Calculated properties

## Cl on O's site in amorphous In-Ga-Zn oxide (In:Ga:Zn = 2:1:1), at an O site originally bonded to Zn at 1.99 Å, Zn at 2.02 Å, In at 2.15 Å, In at 2.17 Å
HSE06 (relaxed in HSE06) results
remark: a learned potential made the glass; not checked against measurements; one site in one model
Fermi level, counted upwards from the conduction band minimum, at which the ion takes two electrons and parts into a neutral O vacancy and a distant ion (charge +1): 0.17 eV

## Cl_O in low-density a-InGaZnO<sub>4</sub> (4.75 g/cm³), O site coordinated by one Ga (1.88 Å), one Zn (2.01 Å) and two In (2.26, 2.45 Å) in the pristine host
HSE06 results
remark: a learned potential made the glass; not checked against measurements; one site in one model
Fermi level, counted upwards from the conduction band minimum, at which the ion takes two electrons and parts into a neutral O vacancy and a distant ion (charge +1): -0.17 eV